Simulation summary

* rhombohedral Mg2SbAsSe6 (space group No. 146): r²SCAN+D3(BJ) threshold energy for strong absorption (10 per micrometer) 1.878 eV, R(589 nm) 34.45 %, real part of the complex refractive index at 589 nm 3.639, extinction coefficient at 589 nm 0.828, real part of the complex refractive index at 193 nm 2.242, extinction coefficient at 193 nm 1.893
* BeHg3S4 (space group P-43m): PBEsol threshold energy for strong absorption (10 per micrometer) 2.056 eV, R(589 nm) 31.14 %, real part of the complex refractive index at 589 nm 3.441, extinction coefficient at 589 nm 0.517, real part of the complex refractive index at 193 nm 2.157, extinction coefficient at 193 nm 1.524
* rhombohedral Os4Si3Ge (space group No. 146): HSE06 threshold energy for strong absorption (10 per micrometer) 1.916 eV, R(589 nm) 40.80 %, real part of the complex refractive index at 589 nm 4.437, extinction coefficient at 589 nm 0.649, real part of the complex refractive index at 193 nm 3.144, extinction coefficient at 193 nm 1.560
* rhombohedral WTeO6 (space group No. 148): HSE06 threshold energy for strong absorption (10 per micrometer) 4.133 eV, R(589 nm) 15.79 %, real part of the complex refractive index at 589 nm 2.319, extinction coefficient at 589 nm 0.000, real part of the complex refractive index at 193 nm 1.628, extinction coefficient at 193 nm 1.168